First-principles data

| compound | symmetry | theory | result |
|---|---|---|---|
| MgCo₂V₂O₈ | Pm | HSE | largest unsigned sphere-projected magnetic moment among cobalt sites 2.60 Bohr magnetons |
| Sr₃Ge₂As₄ | C2/c | r2SCAN+rVV10 | hole effective mass m_h* at 7° from [001] 0.19 m_0; hole effective mass m_h* at 7° from the (100) normal 1.1 m_0; m_h* along b 1.4 m_0 |
| C₂₀H₁₆O₂ | P-1 | r2SCAN+rVV10 | m_h* at 26° from [1−1−1] 7.0 m_0; m_h* at 5° from [01−1] 11 m_0; hole effective mass m_h* at 8° from the (100) normal 48 m_0 |
| RbDy(SeO₄)₂ | P-3 | r²SCAN | mean Bader basin volume V_Bader of Rb 27.8 Å^3; mean Bader basin volume V_Bader of Dy 13.7 Å^3; mean Bader basin volume V_Bader of Se 8.5 Å^3; mean Bader basin volume V_Bader of O 18.4 Å^3 |
| Ti₂Nb₆Sn | C2/m | r²SCAN | modulus of elasticity in shear 47.2 GPa; E 128 GPa; Poisson ratio (ν) 0.36; ρ_calc 7.83 g/cm3; K 152 GPa; elastic anisotropy (universal index) 0.26 |
| platinum disulfide | Pbca | r2SCAN with spin–orbit coupling | valence-band spin splitting 0.00 meV; valence-band spin-splitting constant 0.00 eV Å; conduction band spin-splitting energy 0.00 meV; spin-splitting coefficient α for conduction electrons 0.00 eV Å |
| HfZr₂IrAu₂Al₃ | Amm2 | r²SCAN | Au 5d PDOS per atom integrated over occupied states 9.4; Au 5d-band center vs. E_F (occupied states) -5.70 eV; Al 3p PDOS per atom integrated over occupied states 2.5; Al 3p-band center vs. E_F (occupied states) -3.29 eV |
| TiNb₆Mn₂ | C2/m | r²SCAN | absolute value of eQV_zz/h at the manganese nucleus 15.6 MHz; highest ν_NQR(Mn) 4.14 MHz |
| cobalt metagermanate | R-3 | r2SCAN+U | mean Bader basin volume V_Bader of Co 9.2 Å^3; mean Bader basin volume V_Bader of Ge 6.2 Å^3; mean Bader basin volume V_Bader of O 11.3 Å^3 |
| Ba₂Pt₄GeAs₃ | P-4m2 | r²SCAN | ρ_calc 10.7 g/cm3 |
| Li₂NpN₂ | P-3m1 | r²SCAN | absolute value of eQV_zz/h at the nitrogen nucleus 0.117 MHz; highest ν_NQR(N) 0.088 MHz |
| AlRh₂O₆ | P4₂/mnm | HSE | largest unsigned sphere-projected magnetic moment among rhodium sites 0.66 Bohr magnetons; largest unsigned sphere-projected magnetic moment among oxygen sites 0.25 Bohr magnetons |